DFT results

DD-PBE0 on HSE06 geometries gives F on O's site next to Mg on Ti's site in rutile TiO2 (P42/mnm) (charge 0, spin 1/2, about C1 symmetry, nucleus: O with 1 Mg at 2.06 Å and 2 Ti at 2.06 to 2.11 Å, with the most spin) (remark: this charge is never the stable one) an isotropic ¹⁷O hyperfine coupling a of -39.0 MHz, an axial ¹⁷O hyperfine coupling b (A∥ = a + 2b) of -122 MHz, a quadrupole coupling eQVzz/h of ¹⁷O of -13.5 MHz and a net spin on the atom (in its Voronoi cell) of 0.821 electrons. r2SCAN on HSE06 geometries predicts that the S_N–H_i pair in c-boron nitride (charge +1, spin 1/2, about Cs symmetry, nucleus: N with 4 B at 1.52 to 1.58 Å, 3.92 Å from the atom with the most spin) (remark: this charge is never the stable one; in a test radical the isotropic part was over 25% off the all-electron value) has an isotropic ¹⁴N hyperfine coupling a of 9.01 MHz and an axial ¹⁴N hyperfine coupling b (A∥ = a + 2b) of 0.72 MHz. harmonic transition-state theory on RPBE//rev-vdW-DF2 gives the reaction NH3* + I* → NH2* + HI* on Mo/Si-terminated tetragonal MoSi2(110) a log10 of the forward rate constant in s⁻¹ (200 °C, per site at unit coverages) of -5.9, a log10 of the forward rate constant in s⁻¹ (300 °C, per site at unit coverages) of -2.8, a log10 of the forward rate constant in s⁻¹ (400 °C, per site at unit coverages) of -0.6 and a log10 of the backward rate constant in s⁻¹ (300 °C, per site at unit coverages) of 9.0. scalar-relativistic r2SCAN gives an isolated pair of neutral Os and Ir atoms (lowest electronic state found, the interaction energy over the bare nuclei's repulsion) (remark: not checked against measurements; lacks spin-orbit coupling, which matters here) a screening function (1.1 Å apart) of 0.00236, a screening function (1.2 Å apart) of 0.00154, a screening function (1.3 Å apart) of 0.000985, a screening function (1.4 Å apart) of 0.000605, a screening function (1.5 Å apart) of 0.000349 and a screening function (1.6 Å apart) of 0.000178.